Computed values

| compound | symmetry | case | method | remark | result | measured |
|---|---|---|---|---|---|---|
| Cu/Cu(111), single adatom | - | - | RPBE | the same calculation in r2SCAN+rVV10 missed its lab check on metal adatoms | adsorption energy referenced to the isolated gas-phase atom (negative if bound) -2.338 eV | - |
| hydroxylated monoclinic HfO2(-111), with 2.3 terminal OH and 2.3 bridging OH per nm² | - | reaction O-H* + AlEt3 → O-AlEt2* + C2H6 (first ligand exchange), 1.31 nm² cell | r2SCAN+rVV10 | not checked against measurements | pre-reaction adsorption energy, negative when bound -2.15 eV; overall reaction energy at the best site found, separated reactants to separated products -3.66 eV | - |
| RuAl | Pm-3m | V_Al–S complex | r²SCAN | not checked against measurements; the lone vacancy reconstructs, with one Ru atom moved from its own site to a site of Al | common logarithm of the vacancy content per matrix atom that puts half of the S in S–vacancy complexes at 100 °C -70.8; common logarithm of the vacancy content per matrix atom that puts half of the S in S–vacancy complexes at 400 °C -39.2; common logarithm of the vacancy content per matrix atom that puts half of the S in S–vacancy complexes at 800 °C -24.5 | - |
| the gas-phase dissociative electron attachment e⁻ + Si(CH2tBu)(OMe)3 → Si(OMe)3 + CH2tBu⁻ | - | - | B2GP-PLYP-D3(BJ)//ωB97X-D3(BJ) | not checked against measurements | 0 K thermochemical threshold energy 3.93 eV | - |
| decomposition of adsorbed CCN to adsorbed CN and adsorbed atomic carbon on Ni/Si-terminated NiSi(111) | - | - | harmonic transition-state theory on optB88-vdW//rev-vdW-DF2 | the same calculation in rev-vdW-DF2 missed its lab check on barriers | lg(k_fwd/s⁻¹) at 200 °C -7.0; lg(k_fwd/s⁻¹) at 300 °C -3.3; lg(k_fwd/s⁻¹) at 400 °C -0.7 | - |
| a parallel bilayer of MoSe2 in AbA BcB stacking | - | under a vertical pressure of 4 GPa, sites lettered from the bottom, anions in capitals | optB86b-vdW | not checked against measurements | VBM energy with the top-side vacuum level set to zero -5.059 eV; vacuum-aligned CBM (top-side vacuum reference) -4.170 eV | - |
| gaseous Hdmpd | - | Hdmpd: 2,4-dimethyl-1,3-pentadiene, dmpd: 2,4-dimethylpentadienyl | ωB97X-D3(BJ) | - | permanent dipole moment 0.53 D | - |
| reaction chd* → cyclo[CH2CHCHCHCHCH]* + H* on Mo(110) precovered with 10.7 H per nm² | - | 1.12 nm² cell, chd: 1,3-cyclohexadiene | rev-vdW-DF2 | - | TS C···H distance (bond cleavage) 1.49 Å; absolute value of the transition-state imaginary frequency, frozen slab 839 1/cm; Bader charge on the adsorbate in the transition state (net) -1.02 e; zero-point energy contribution to the forward activation barrier -0.13 eV | - |
| bare Ru(0001) vs. methylated a-SiO2 as a SiOCH model (2.8 nm⁻² Si-CH3, 1.4 nm⁻² OH) | - | initial uptake of bis(ethylcyclopentadienyl)ruthenium after the inhibitor 1,3-dimethylimidazol-2-ylidene (100 Pa; a full layer wherever it stays), precursor at 10 Pa | transition-state theory on r2SCAN+rVV10 (no better than guessing on published processes) | this method missed its lab check on sticking probabilities; first steps on ideal surfaces, not a film's selectivity; one patch of a glass that a learned potential made; the slab may have a lower form; this approach missed its lab check on selectivity; uptake on Ru(0001) is rough; uptake on SiOCH may be too high | log10 of the uptake rate ratio of Ru(0001) to SiOCH at 250 °C -5.6; log10 of the uptake rate ratio of Ru(0001) to SiOCH at 350 °C -5.6 | - |
| α-quartz GeO2 | P3121 | interstitial Ta, in the growth that favours it most, with chemical potentials relative to the elements of -4.21 eV for Ta | r2SCAN with HSE06 band edges | a lower state may be missing; an unsure finite-size correction; the guest may have taken a host atom's site; not checked against measurements | energy of formation for net charge +4 with the electron chemical potential at the VBM -7.31 eV; energy of formation for net charge +3 with the electron chemical potential at the VBM -6.23 eV; formation energy for EF in the middle of the band gap 2.00 eV | - |
| low-density a-InGaZnO4 (ρ = 4.75 g/cm³) | - | O atom (bonded to 1 In and 2 Ga; 3.37 Å from the defect) at interstitial H (charge +1; as a hydroxyl; nearest metals Ga at 2.5 Å, Ga at 2.5 Å, Zn at 2.6 Å, In at 2.9 Å and In at 3.2 Å) | r²SCAN | such values missed their lab check; a learned potential made the glass; the structure isn't a minimum in HSE06 | ¹⁷O NMR quadrupolar coupling parameter C_Q 5.28 MHz; asymmetry parameter η of the electric field gradient tensor 0.43 | - |
| Al | Fm-3m | under a constant hydrostatic tension of 2 GPa | GGA-PBEsol | - | unit-cell edge length a 4.050 Å | Al (Fm-3m) at ambient pressure: a = 4.05 Å |